DFT results

## Y2O3 (yttrium oxide) in Ia-3, bixbyite, sheared along [100] on (011) planes, other stresses held at zero
r²SCAN results
relative change in shear-plane spacing at 21% shear strain: -0.4 %
relative change in shear-plane spacing at 22.8% shear strain: -0.2 %
relative change in shear-plane spacing at 24.5% shear strain: -0.1 %

## Ag3Sn intermetallic in Pmmn, D0a with b < c < a, relaxed shear, slip plane (010), shear direction [001]
r²SCAN results
relative change in shear-plane spacing at 12.2% shear strain: 1.9 %
relative change in shear-plane spacing at 14% shear strain: 2.1 %

## GeTe in R3m, polar rhombohedral structure, in biaxial tension in (10-10), equal strains in the plane, free along its normal
r²SCAN results
remark: past the first instability in r2SCAN
εzz at εxx = εyy = 18%: -11.8 %
εzz at εxx = εyy = 20%: -13.3 %
εzz at εxx = εyy = 22%: -14.8 %

## Ti2AlN (titanium aluminum nitride) in P63/mmc, MAX phase, [-12-10] shear in the (10-10) plane with the other five stress components relaxed
r²SCAN results
relative change in shear-plane spacing at 21% shear strain: 3.1 %
relative change in shear-plane spacing at 24.5% shear strain: 3.9 %
relative change in shear-plane spacing at 26.2% shear strain: 4.3 %
relative change in shear-plane spacing at 28% shear strain: 4.7 %

## BN in P63mc, wurtzite, (10-10)[-12-10] shear, all other stress components relaxed
r²SCAN results
relative change in shear-plane spacing at 21% shear strain: 3.2 %
relative change in shear-plane spacing at 22.8% shear strain: 3.6 %
relative change in shear-plane spacing at 23.6% shear strain: 3.9 %

## InP (indium phosphide) in F-43m, ordered Al-for-In substitution (1 per 8 In sites), charge-neutral In7AlP8 cell with F-43m symmetry, sheared on the (111) plane in the [11-2] direction, remaining stresses relaxed to zero
r²SCAN results
relative change in shear-plane spacing at 21% shear strain: -0.4 %
relative change in shear-plane spacing at 24.5% shear strain: -0.6 %
relative change in shear-plane spacing at 28% shear strain: -0.9 %
relative change in shear-plane spacing at 31.5% shear strain: -1.3 %
relative change in shear-plane spacing at 35% shear strain: -1.6 %
relative change in shear-plane spacing at 38.5% shear strain: -2.0 %

## InAs in F-43m, in biaxial tension in (111), equal strains in the plane, free along its normal
r²SCAN results
εzz at εxx = εyy = 0.8%: -0.5 %
εzz at εxx = εyy = 2%: -1.1 %
εzz at εxx = εyy = 4%: -2.2 %
εzz at εxx = εyy = 6%: -3.2 %
εzz at εxx = εyy = 8%: -4.1 %
εzz at εxx = εyy = 10%: -5.0 %

## P in Cmce, black-phosphorus-type structure, axes a < c < b, in shear on (010) along [101], other stresses relaxed
r2SCAN+rVV10 results
relative change in shear-plane spacing at 15.8% shear strain: 1.5 %
relative change in shear-plane spacing at 17.5% shear strain: 1.8 %

## IrO2 in P42/mnm, rutile-type structure, in shear on (001) along [010], other stresses relaxed
r²SCAN results
remark: run without spin, though a magnetic state lies lower at the highest stress
relative change in shear-plane spacing at 21% shear strain: -0.7 %
relative change in shear-plane spacing at 24.5% shear strain: -0.8 %
relative change in shear-plane spacing at 28% shear strain: -1.0 %
relative change in shear-plane spacing at 31.5% shear strain: -1.3 %
relative change in shear-plane spacing at 35% shear strain: -1.8 %
relative change in shear-plane spacing at 35.9% shear strain: -2.0 %

## GaAs (gallium arsenide) in F-43m, ordered Si-for-Ga substitution (1 per 8 Ga sites), charge-neutral Ga7SiAs8 cell with F-43m symmetry, sheared on the (111) plane in the [11-2] direction, remaining stresses relaxed to zero
r²SCAN results
relative change in shear-plane spacing at 42% shear strain: -1.5 %
relative change in shear-plane spacing at 43.8% shear strain: -1.8 %
relative change in shear-plane spacing at 44.6% shear strain: -1.8 %

## CdTe (cadmium telluride) in F-43m, biaxial tension, εxx = εyy, σzz = 0, z ⊥ (100)
r²SCAN results
εzz at εxx = εyy = 0.8%: -1.1 %
εzz at εxx = εyy = 2%: -2.7 %
εzz at εxx = εyy = 4%: -5.6 %
εzz at εxx = εyy = 6%: -8.6 %
εzz at εxx = εyy = 8%: -11.8 %
εzz at εxx = εyy = 10%: -15.1 %

## NaCl (sodium chloride) in Fm-3m, sheared along [11-2] on (111), cell otherwise free to relax
r²SCAN results
remark: past the first instability in r2SCAN
relative change in shear-plane spacing at 49% shear strain: 17.0 %